First-principles data

t-ZrO<sub>2</sub>:Y (P42/nmc) with 6.25% Y on the cation sublattice and 1.56% charge-compensating V_O on the O sublattice, epitaxially strained to the (001) plane of the polar phase at 0% biaxial strain, in its own lowest-energy orientation, single Zr<sub>30</sub>Y<sub>2</sub>O<sub>63</sub> SQS
functional: r²SCAN
remark: the same calculation in r2SCAN+rVV10 missed its lab check
average low-frequency dielectric constant at constant strain: 52.5
static ε<sub>zz</sub> at fixed strain, z along the film normal and the fourfold axis normal to z: 70.3
lowest principal static dielectric constant at constant strain: 19.9
middle eigenvalue of the static dielectric tensor at fixed strain: 61.2
greatest principal value of the static relative permittivity tensor at zero strain change: 76.3

orthorhombic Pca2_1 HfO<sub>2</sub> with La and Ge on 12.5% and 6.25% of the cation sites and compensating V_O on 3.12% of the O sites, cell and ions relaxed to zero stress, single Hf<sub>26</sub>La<sub>4</sub>Ge<sub>2</sub>O<sub>62</sub> SQS cell
functional: HSE
remark: the polar phase is strongly distorted
average low-frequency dielectric constant at constant strain: 24.3
low-frequency dielectric constant along [100], the long axis, at constant strain: 19.2
static dielectric constant along b at fixed strain: 25.6
static relative permittivity ε<sub>r</sub> along the polar c-axis at constant strain: 28.1

HfO<sub>2</sub>:Al,F (P21/c monoclinic) with 3.12% cation-site Al and 1.56% anion-site F, cell and ions relaxed to zero stress, single Hf<sub>31</sub>AlO<sub>63</sub>F SQS cell
functional: HSE
average low-frequency dielectric constant at constant strain: 16.8
lowest principal static dielectric constant at constant strain: 14.2
middle eigenvalue of the static dielectric tensor at fixed strain: 17.4
greatest principal value of the static relative permittivity tensor at zero strain change: 18.7

P42/nmc ZrO<sub>2</sub> containing 6.25 cation% Al, 6.25 cation% Ga and compensating vacancies on 3.12% of O sites, cell and ions relaxed to zero stress, single Zr<sub>28</sub>Al<sub>2</sub>Ga<sub>2</sub>O<sub>62</sub> SQS cell
functional: r²SCAN
remark: the same calculation in r2SCAN+rVV10 missed its lab check; the tetragonal cell is distorted, and is tetragonal only on average
average low-frequency dielectric constant at constant strain: 29.9
lowest principal static dielectric constant at constant strain: 20.8
middle eigenvalue of the static dielectric tensor at fixed strain: 32.4
greatest principal value of the static relative permittivity tensor at zero strain change: 36.6

t-Hf<sub>0.5</sub>Zr<sub>0.5</sub>O<sub>2</sub>:Be (P42/nmc) with 3.12% Be on the cation sublattice and 1.56% charge-compensating V_O on the O sublattice, cell and ions relaxed to zero stress, single Zr<sub>16</sub>Hf<sub>15</sub>BeO<sub>63</sub> SQS cell
functional: LDA
remark: the same calculation in r2SCAN+rVV10 missed its lab check; the cell is held, and may deform if free
average low-frequency dielectric constant at constant strain: 41.7
lowest principal static dielectric constant at constant strain: 20.5
middle eigenvalue of the static dielectric tensor at fixed strain: 43.4
greatest principal value of the static relative permittivity tensor at zero strain change: 61.2

monoclinic (P21/c) ZrO2 with Sc on 3.12% of the cation sites and F on 1.56% of the anion sites, stress-free, one quasi-random Zr31ScO63F cell
functional: LDA
average low-frequency dielectric constant at constant strain: 19.2
lowest principal static dielectric constant at constant strain: 15.8
middle eigenvalue of the static dielectric tensor at fixed strain: 20.1
greatest principal value of the static relative permittivity tensor at zero strain change: 21.8

perovskite phase of LaAlO<sub>3</sub>, (001) film at +1% biaxial strain, space group Imma, pseudocubic axes a ≤ b, single domain at 0 K and fixed strain
functional: r2SCAN+rVV10 with PBEsol's Born charges and ε∞
remark: not checked against measurements
mean zero-frequency dielectric permittivity ε(0): 27.4
zero-frequency dielectric constant for E ⊥ film plane: 24.9
static ε<sub>r</sub> (E ∥ a): 28.7
zero-frequency dielectric constant for E ∥ b: 28.7
static relative permittivity along the c axis: 24.9

Pca21-phase HfO<sub>2</sub> with tin on 6.25% of its cation sites and charge-uncompensated vacancies on 1.56% of its O sites, cell and ions relaxed to zero stress, single Hf<sub>30</sub>Sn<sub>2</sub>O<sub>63</sub> SQS cell
functional: r2SCAN+rVV10
remark: not checked against measurements
average low-frequency dielectric constant at constant strain: 21.4
average high-frequency dielectric constant ε<sub>∞</sub>: 4.82
low-frequency dielectric constant along [100], the long axis, at constant strain: 19.1
static dielectric constant along b at fixed strain: 22.7
static relative permittivity ε<sub>r</sub> along the polar c-axis at constant strain: 22.5

monoclinic (P21/c) ZrO2 with La on 12.5% of the cation sites and compensating vacancies on 3.12% of the O sites, with the dopants filling adjacent cation planes in turn, normal to the polar phase's a axis, stress-free, Zr28La4O62 cell
functional: r2SCAN+rVV10
average low-frequency dielectric constant at constant strain: 21.6
lowest principal static dielectric constant at constant strain: 18.1
middle eigenvalue of the static dielectric tensor at fixed strain: 22.6
greatest principal value of the static relative permittivity tensor at zero strain change: 24.3

Pca2₁ Hf<sub>0.5</sub>Zr<sub>0.5</sub>O<sub>2</sub> with 6.25% Ge on the cation sites, (111) film, biaxial strain ε = +1%, one quasi-random cation arrangement in a Hf<sub>15</sub>Zr<sub>15</sub>Ge<sub>2</sub>O<sub>64</sub> cell
functional: GGA-PBEsol
remark: not checked against measurements
average low-frequency dielectric constant at constant strain: 26.5
out-of-plane static relative permittivity of the film, strain-clamped: 26.4
average high-frequency dielectric constant ε<sub>∞</sub>: 5.28
low-frequency dielectric constant along [100], the long axis, at constant strain: 21.0
static dielectric constant along b at fixed strain: 29.6
static relative permittivity ε<sub>r</sub> along the polar c-axis at constant strain: 28.8

t-ZrO<sub>2</sub>:Tm (P42/nmc) with 12.5% Tm on the cation sublattice and 3.12% charge-compensating V_O on the O sublattice, cell and ions relaxed to zero stress, single Zr<sub>28</sub>Tm<sub>4</sub>O<sub>62</sub> SQS cell
functional: GGA-PBEsol
remark: the same calculation in r2SCAN+rVV10 missed its lab check
average low-frequency dielectric constant at constant strain: 35.7
lowest principal static dielectric constant at constant strain: 27.1
middle eigenvalue of the static dielectric tensor at fixed strain: 38.5
greatest principal value of the static relative permittivity tensor at zero strain change: 41.4

monoclinic (P21/c) ZrO2 with K on 6.25% of the cation sites and compensating vacancies on 4.69% of the O sites, stress-free, one quasi-random Zr30K2O61 cell
functional: r2SCAN+rVV10
average low-frequency dielectric constant at constant strain: 19.3
lowest principal static dielectric constant at constant strain: 16.0
middle eigenvalue of the static dielectric tensor at fixed strain: 20.7
greatest principal value of the static relative permittivity tensor at zero strain change: 21.1